FeCoB₂ (space group Amm2, No. 38) | SevenNet-l3i5 (machine-learned potential) | softest optical mode frequency at q = 0 (negative if unstable) 204.9 cm⁻¹
CdHg₂STe₂ (space group P3m1, No. 156) | Stillinger-Weber (force field) | softest optical mode frequency at q = 0 (negative if unstable) 34.97 cm⁻¹
ordered Ta₀.₅Nb₀.₅N (space group P-6m2, No. 187) | GGA-PBE | softest optical mode frequency at q = 0 (negative if unstable) 141.6 cm⁻¹
NiSnSb2 (space group R3m) | GGA-PBE | softest optical mode frequency at q = 0 (negative if unstable) 31.24 cm⁻¹